crystal & method & remark & result \\
\hline
amorphous In-Ga-Zn-O (In:Ga:Zn = 1:4:1) & DD-PBE0 & a learned potential made the glass & electronic dielectric constant 3.40 \\
amorphous In-Ga-Zn-O (In:Ga:Zn = 2:1:2) & r²SCAN & a learned potential made the glass & electronic dielectric constant 4.21; density 6.03 g/cm³ \\
Si0.5Ge0.5(100)-(2×1), with one H on each dimer atom & r2SCAN on r2SCAN+rVV10 geometries & one random arrangement of the alloy & electronic dielectric constant (in the middle of a thin slab, along its normal) 12.3 \\
hydroxylated wurtzite ZnO(10-10), with 3.0 terminal OH, 3.0 bridging OH and 3.0 H2O per nm² & r2SCAN on r2SCAN+rVV10 geometries & - & electronic dielectric constant (in the middle of a thin slab, along its normal) 4.3 \\
bare MgO(100) & r2SCAN on r2SCAN+rVV10 geometries & - & electronic dielectric constant (in the middle of a thin slab, along its normal) 3.2 \\
amorphous In-Ga-Zn-O (In:Ga:Zn = 1:3:2) & r²SCAN & a learned potential made the glass & electronic dielectric constant 3.79; density 5.48 g/cm³ \\
bare m-ZrO$_{2}$($\bar{1}$11) surface & r2SCAN on r2SCAN+rVV10 geometries & - & electronic dielectric constant (in the middle of a thin slab, along its normal) 4.9 \\
β-Si3N4(0001) with 6.0 Cl and 6.0 NH per nm² & r2SCAN on r2SCAN+rVV10 geometries & - & electronic dielectric constant (in the middle of a thin slab, along its normal) 4.1 \\
amorphous In-Zn-O (In:Zn = 1:5) & DD-PBE0 & a learned potential made the glass & electronic dielectric constant 3.95 \\
amorphous In-Ga-Zn-O (In:Ga:Zn = 5:1:6) & DD-PBE0 & a learned potential made the glass & electronic dielectric constant 3.90 \\
bare Ge(100) p(2×2) surface with tilted dimers & r2SCAN on r2SCAN+rVV10 geometries & - & electronic dielectric constant (in the middle of a thin slab, along its normal) 16.5 \\
surface-fluorinated rutile GeO$_{2}$(110) (5.6 F_t and 5.6 F_br per nm²) & r2SCAN on r2SCAN+rVV10 geometries & - & electronic dielectric constant (in the middle of a thin slab, along its normal) 3.9 \\